Calculated properties

Within rSCAN, orthorhombic BaBiCuTe<sub>3</sub> (#63) (remark: doubtful: it includes the strain energy of another functional's geometry) is found to have an E<sub>f</sub> of -0.8 eV atom⁻¹.
Within PET-OMAD-S (machine-learned potential), cubic bismuth iridate (Bi<sub>2</sub>Ir<sub>2</sub>O<sub>7</sub>) (#227) (-1.5% biaxial strain in the (111) plane) is found to have a mean atomic volume of 12 Å^3/atom.
Ba2InBi5 (I4mm) (-1.2% uniaxial strain along [110]) was studied in rev-vdW-DF2, where its mean density of states in a window of roughly ±0.2 eV centred on E<sub>F</sub> equals 0.560 states/eV per atom.
monoclinic Sr<sub>2</sub>Pb<sub>3</sub>O<sub>8</sub> (#12) was studied in evGW@r2SCAN, where its computed minimum vertical band gap equals 3.171 eV.
antiperovskite Ca3SnO (Pm-3m) was studied in r²SCAN, where its bulk elastic modulus equals 61 GPa.
Within HSE06, orthorhombic PbHg<sub>2</sub>Zn<sub>3</sub>Se<sub>6</sub> (#25) (on the lattice of CdHg2Zn3Se6) is found to have a computed band gap of 1.4 eV.
Within GGA-PBEsol, tetragonal Rh<sub>8</sub>Ni (#139) is found to have a computed band gap of 0.0 eV.
Within GGA-PBEsol, La6UO12 (R-3) (+1.5% biaxial strain in the (0001) plane) is found to have a static ε<sub>r</sub> of 19.
AsS (Cmc21) (at 4.5 GPa) was studied in LDA, where its mean density of states in a window of roughly ±0.4 eV centred on E<sub>F</sub> equals 0.368 states/eV per atom.
CrBO4 (I-4) was studied in PET-OMat-S (machine-learned potential), where its G<sub>VRH</sub> equals 27.39 GPa, its E<sub>Hill</sub> equals 64.23 GPa, its C<sub>11</sub> equals 71.96 GPa, its C<sub>12</sub> equals -12.71 GPa, its C<sub>13</sub> equals 28.05 GPa and its C<sub>33</sub> equals 91.23 GPa.
B2 IrAl (+1% uniaxial strain along [110]) was studied in GGA-PBEsol, where its strain energy equals 1.362 meV per atom and its tension-positive uniaxial stress equals 3.199 GPa.
orthorhombic Pd<sub>3</sub>Au<sub>3</sub>In<sub>2</sub> (#47) was studied in TPSS (remark: doubtful: it includes the strain energy of another functional's geometry), where its E<sub>f</sub> equals -0.4 eV atom⁻¹.